Simulation summary

## Zn3Te2Se [Cc], valence-band holes
HSE06+SOC results
S at carrier concentration 1e+18 cm⁻³ and T = 900 K: 625 uV/K
S at carrier concentration 1e+19 cm⁻³ and T = 900 K: 428 uV/K
S at carrier concentration 1e+20 cm⁻³ and T = 900 K: 238 uV/K
S at carrier concentration 1e+21 cm⁻³ and T = 900 K: 87 uV/K

## TaSb2 [C2/m], valence-band holes
HSE06+SOC results
S at carrier concentration 1e+18 cm⁻³ and T = 900 K: -36 uV/K
S at carrier concentration 1e+19 cm⁻³ and T = 900 K: -34 uV/K
S at carrier concentration 1e+20 cm⁻³ and T = 900 K: -20 uV/K
S at carrier concentration 1e+21 cm⁻³ and T = 900 K: 63 uV/K

## CuCdAlTe3 [Cm], valence-band holes
HSE06+SOC results
S at carrier concentration 1e+18 cm⁻³ and T = 900 K: 604 uV/K
S at carrier concentration 1e+19 cm⁻³ and T = 900 K: 408 uV/K
S at carrier concentration 1e+20 cm⁻³ and T = 900 K: 226 uV/K
S at carrier concentration 1e+21 cm⁻³ and T = 900 K: 83 uV/K

## Cu2CdSnTe2Se2 [Fmm2], conduction-band electrons
HSE06+SOC results
S at carrier concentration 1e+18 cm⁻³ and T = 900 K: -192 uV/K
S at carrier concentration 1e+19 cm⁻³ and T = 900 K: -253 uV/K
S at carrier concentration 1e+20 cm⁻³ and T = 900 K: -117 uV/K

## La4PdO7 [C2/m], electrons
HSE06+SOC results
S at carrier concentration 1e+18 cm⁻³ and T = 900 K: -666 uV/K
S at carrier concentration 1e+19 cm⁻³ and T = 900 K: -468 uV/K
S at carrier concentration 1e+20 cm⁻³ and T = 900 K: -270 uV/K
S at carrier concentration 1e+21 cm⁻³ and T = 900 K: -80 uV/K

## SrAlSi5O2N7 [P1], conduction-band electrons
r2SCAN+SOC results
S at carrier concentration 1e+18 cm⁻³ and T = 900 K: -540 uV/K
S at carrier concentration 1e+19 cm⁻³ and T = 900 K: -344 uV/K
S at carrier concentration 1e+20 cm⁻³ and T = 900 K: -161 uV/K

## Ga7Te10 [R32], conduction-band electrons
r2SCAN+SOC results
remark: The undoped crystal's own electrons and holes change the coefficient by 10 μV/K or more up to 10¹⁸ per cm³ at 900 K, and the second set's often at heavier doping and lower temperature too. Those values hang on the gap, and on giving electrons and holes the same relaxation time. r2SCAN usually makes a gap too narrow. In the DFT code and without spin-orbit coupling, HSE06 gives these bands a gap of 1.58 eV
S at carrier concentration 1e+18 cm⁻³ and T = 900 K: -520 uV/K
S at carrier concentration 1e+19 cm⁻³ and T = 900 K: -521 uV/K
S at carrier concentration 1e+20 cm⁻³ and T = 900 K: -327 uV/K
S at carrier concentration 1e+21 cm⁻³ and T = 900 K: -129 uV/K

## Al2GeSe [I-42d], holes
r2SCAN+SOC results
S at carrier concentration 1e+18 cm⁻³ and T = 900 K: 762 uV/K
S at carrier concentration 1e+19 cm⁻³ and T = 900 K: 565 uV/K
S at carrier concentration 1e+20 cm⁻³ and T = 900 K: 367 uV/K
S at carrier concentration 1e+21 cm⁻³ and T = 900 K: 177 uV/K